crystal; symmetry; case; theory; remark; result
La2Zr2O7; Fd-3m; Hf on La's site, in the growth that favours it most; r2SCAN with HSE06 band edges; further charges may be stable; "formation energy with Fermi level at valence band top (charge +1) -3.37 eV; formation energy with Fermi level at valence band top (charge -1) 5.44 eV; formation energy with Fermi level at valence band top (charge -2) 10.27 eV; formation energy with Fermi level at valence band top (charge -3) 14.68 eV"
sigma-phase Ta₂Al (001); -; outermost layer a half-occupied layer of Ta, subsurface Ta₆Al₅; r²SCAN; -; outer atoms move out from slab middle (Ta) -0.17 Å
C8H12Br2O4; P21/c; Br vacancy; r2SCAN+rVV10 with HSE06 band edges; -; "transition level above valence band (+1/0) 1.81 eV; transition level below conduction band (+1/0) 3.88 eV; transition level above valence band (0/-1) 4.39 eV; transition level below conduction band (0/-1) 1.29 eV"
LaRu₃Si₂ (112̄1); P6/mmm, hexagonal; outermost layer Ru, subsurface LaRu₂Si₂; r²SCAN; -; work function 4.4 eV
HfRhCuSn (111); F4̄3m, cubic; outermost layer Cu, subsurface Hf; r²SCAN; -; work function 4.4 eV
Li₂PtIn (100); F4̄3m, cubic; outermost layer a half-occupied layer of LiIn, subsurface LiPt; r²SCAN; -; work function 3.4 eV
YTi₀.₂₅Al₀.₇₅O₃; Pnma, orthorhombic; random alloy; r2SCAN+U; -; "mixing energy 14.5 meV/atom; interaction parameter 0.386 eV per shared site; net spin moment 0.05 μB/atom; density 5.31 g/cm³; volume above Vegard's law 0.5 %"
TiFeIrIn (111); F4̄3m, cubic; outermost layer a half-occupied layer of Fe, subsurface Ti; r²SCAN; -; work function 3.9 eV
K₈Na₃Tl₁₃ (011̄2); R3̄m, rhombohedral; outermost layer a half-occupied layer of Na, subsurface K; r²SCAN; -; outer atoms move out from slab middle (Na) 0.15 Å
rutile magnesium fluoride; -; interstitial H atom (Hᵢ), growth conditions most conducive to defect formation; r2SCAN with HSE06 band edges; further charges may be stable; formation energy with Fermi level in mid gap 1.92 eV
Au₂SiS₃; Pnnm, orthorhombic; -; r2SCAN+rVV10; -; "layer electron affinity 3.37 eV; layer thickness between outermost nuclei 3.66 Å; layer spacing in the crystal 5.80 Å; shortest contact between layers 3.43 Å"
LaYPd₂Ga₂; P3̄m1, trigonal; neutral missing Ga atom (V_Ga), Ga-rich chemical potentials; r²SCAN; -; defect formation energy 1.6 eV
ZnGaON; Pca2₁, orthorhombic; missing O atom (V_O); HSE06; further charges may be stable; "transition level above valence band (+2/0) 1.32 eV; transition level below conduction band (+2/0) 1.36 eV"
monazite-type bismuth(III) phosphate; -; C substitutional on O (C_O), site multiplicity 4, Wyckoff letter e, coordinates 0.35 0.6 0.04; r2SCAN with HSE06 band edges; further charges may be stable; "unpaired electrons (charge +4) 0.00; unpaired electrons (charge 0) 0.00; unpaired electrons (charge -1) 1; unpaired electrons (charge -2) 0.00"
Zn₂TaN₃; Cmc2₁, orthorhombic; missing Ta atom (V_Ta); r2SCAN with HSE06 band edges; further charges may be stable; "unpaired electrons (charge +1) 0.00; unpaired electrons (charge 0) 1; unpaired electrons (charge -1) 0.00; unpaired electrons (charge -3) 2; unpaired electrons (charge -4) 1"
Cu₂CdSnTe₃S; Cm, monoclinic; Te antisite on the S site (Te_S), growth conditions most conducive to defect formation; r2SCAN+rVV10 with HSE06 band edges; -; formation energy with Fermi level at valence band top (charge 0) -0.03 eV